- Cl2F2PbSr (No. 99): HSEsol magnetic moment 0.00 Bohr magnetons per atom
- O7Rb2Sn3 (No. 62): r2SCAN+rVV10 magnetic moment 0.00 Bohr magnetons per atom
- PtIn8(PF6)7F6 (P1): DFT (r2SCAN) (remark: the magnetic order is undecided) magnetic moment 0.02 Bohr magnetons per atom
- Ba2CuLuO4 (No. 123): DFT (r2SCAN) magnetic moment 0.00 Bohr magnetons per atom
- GaMg16O24Sr7 (No. 42): DFT (r2SCAN) (remark: the magnetic order is undecided) magnetic moment 0.02 Bohr magnetons per atom
- Laves phase Bi2K: r2SCAN+rVV10 magnetic moment 0.00 Bohr magnetons per atom
- Bi2O2Se (No. 139): DFT (r2SCAN) magnetic moment 0.00 Bohr magnetons per atom
- Zr3N (P63/mmc): DFT (r2SCAN) magnetic moment 0.00 Bohr magnetons per atom
- Al2Ta (No. 141): DFT (r2SCAN) magnetic moment 0.00 Bohr magnetons per atom
- barylite-1O (BaBe2O7Si2): r2SCAN+rVV10 magnetic moment 0.00 Bohr magnetons per atom
- cubic GeMg2: hybrid DFT (HSE06) magnetic moment 0.00 Bohr magnetons per atom
- AgAsBa (No. 194): DFT (r2SCAN) magnetic moment 0.00 Bohr magnetons per atom
- Al5Ba2Ca3Si5 (No. 187): DFT (r2SCAN) magnetic moment 0.00 Bohr magnetons per atom
- GaLaZn (No. 186): r2SCAN+rVV10 magnetic moment 0.00 Bohr magnetons per atom
- Cu11Mn13O32 (No. 12): r2SCAN+U magnetic moment 0.68 Bohr magnetons per atom
- As8B15P8Tl (No. 5): r2SCANh magnetic moment 0.00 Bohr magnetons per atom
- Nb3Te2 (I4/mmm): DFT (r2SCAN) magnetic moment 0.00 Bohr magnetons per atom
- Ga2MgSc (No. 123): DFT (r2SCAN) magnetic moment 0.00 Bohr magnetons per atom
- Br4CaGe (No. 166): HSE06+D3 magnetic moment 0.00 Bohr magnetons per atom
- CaMg3O12Si4 (No. 5): r2SCAN+rVV10 magnetic moment 0.00 Bohr magnetons per atom
- GePSc2 (No. 63): hybrid DFT (HSE06) magnetic moment 0.00 Bohr magnetons per atom
- Sc2InS4 (Fd-3m): DFT (r2SCAN) magnetic moment 0.00 Bohr magnetons per atom
- Bi16O48Sc15Ta (No. 146): DFT (r2SCAN) magnetic moment 0.00 Bohr magnetons per atom
- MnZn15 (No. 187): DFT (r2SCAN) magnetic moment 0.21 Bohr magnetons per atom